ceria (CeO<sub>2</sub>) in Fm-3m, No. 225, molybdenum in an interstitial position by r²SCAN → Bader charge of the Mo atom in charge state +6 2.70 e, Bader charge of the Mo atom in charge state +4 2.19 e, Bader charge of the Mo atom in charge state +2 1.73 e
monoclinic ordered Sc<sub>0.125</sub>Al<sub>0.875</sub>N in Cm, No. 8, molybdenum in an interstitial position, an ordered alloy by r²SCAN → Bader charge of the Mo atom in charge state +5 2.01 e, Bader charge of the Mo atom in charge state +3 1.33 e, Bader charge of the Mo atom in charge state +2 0.83 e, Bader charge of the Mo atom in charge state +1 0.36 e, Bader charge of the Mo atom in charge state 0 -0.12 e
rhombohedral ordered PbZr<sub>0.5</sub>Ti<sub>0.5</sub>O<sub>3</sub> in R3m, No. 160, molybdenum in an interstitial position by r²SCAN (remark: this charge state isn't settled) → Bader charge of the Mo atom in charge state +6 2.55 e, Bader charge of the Mo atom in charge state +5 2.28 e, Bader charge of the Mo atom in charge state +4 1.94 e, Bader charge of the Mo atom in charge state +3 1.62 e, Bader charge of the Mo atom in charge state +2 1.41 e, Bader charge of the Mo atom in charge state +1 1.16 e